Simulation summary

ωB97M-V/C-PCM//B3LYP-D4 with no outer waters gives the aqueous half-reaction [WO3(OH)]⁻ + 2 H2O + H⁺ + e⁻ ⇌ [WO(OH)4(H2O)]⁻ (remark: the same calculation in ωB97M-V/SMD missed its lab check) a standard half-cell reduction potential versus SHE of -0.54 V.
ωB97X-D3(BJ) predicts that gaseous AlCl3(CO)⁺ (doublet, cation of: carbonyltrichloroaluminium) has a center-to-ligand d_min(Al–Cl) of 2.025 Å, a maximum Al–Cl distance (central atom to ligand) of 2.149 Å, an Al–C interatomic distance of 2.146 Å, a minimum bond angle θ(C–Al–Cl) of 103 degrees, a widest C–Al–Cl angle of 105 degrees and a θ_min(Cl–Al–Cl) of 77 degrees.
ωB97M-V/SMD//B3LYP-D4 gives the aqueous cleavage of the Si-N bond of SiF-NH at a corner of the cage Si4(NH)6, whose other corners bear H (a cluster model of silicon nitride) by acid hydrolysis with H3O⁺ (associative pathway, 3 additional explicit waters, etchant concentration 1 mol/L) (remark: this method missed its lab check; ωB97M-V's Si-N barriers are far below those from measured etch rates) a Gibbs free energy barrier at 25 °C (largest rise from the reactants or any preceding minimum) of 13.0 kJ mol⁻¹ and a log10 of the Eyring rate constant per bond (s⁻¹) at 25 °C and 1 M etchant of 10.5.
HSE06 on r2SCAN geometries predicts that an O atom (bonded to 1 In and 3 Zn at 1.96 to 2.11 Å) in a-InGaZnO4 cooled at a rate of 3 × 10¹² K/s (non-defective cell, melt-quench realization 3) (remark: such values missed their lab check; a learned potential made the glass) has a nuclear quadrupole coupling constant C_Q of ¹⁷O of -2.88 MHz.
scalar-relativistic LDA predicts that an isolated neutral Mg–Mn atom pair (lowest-energy electronic solution found, vs. two non-interacting atoms) (remark: not checked against measurements) has an interaction energy at a separation of 0.15 Å of 10300.1 eV, an interaction energy at a separation of 0.2 Å of 5866.5 eV, an interaction energy at a separation of 0.25 Å of 3697.8 eV, an interaction energy at a separation of 0.3 Å of 2511.9 eV, an interaction energy at a separation of 0.35 Å of 1705.2 eV and an interaction energy at a separation of 0.4 Å of 1178.1 eV.
RPBE//rev-vdW-DF2 predicts that the reaction of adsorbed MoF6 with adsorbed B to give adsorbed MoF5 and adsorbed BF on Mo(110) pre-covered with 23.2 B atoms per nm² (simulation cell of 1.12 nm² in the surface plane) (remark: only an estimate, as no saddle converged; it binds differently on the clean surface; the top lies below the separated reactants or products) has a ΔETS relative to the clean surface (gas-phase reference for both) of -0.42 eV.
r2SCAN+rVV10//rev-vdW-DF2 predicts that the reaction Ti(NH3)Cl* → Ti(NH2)Cl* + H* on N/Ti-terminated TiN(100) (remark: this method puts whole depositions too far uphill) has a reaction energy E_rxn, non-interacting separate adsorbates of -1.01 eV.
r2SCAN+rVV10 predicts that (cyclopentadienyl)tris(dimethylamido)hafnium adsorbed on a full inhibitor layer of 1-hexyne (bound by BuCCH → C6H9* + ½ H2; 5.4 per nm²) on clean W(110) (lateral cell area: 1.48 nm²) has a min. d(H···H) between adsorbate and inhibitor of 2.30 Å, a h(Hf) of the precursor above the uppermost heavy atom of the unperturbed layer of 3.4 Å and a Bader charge of the adsorbate of 0.01 e.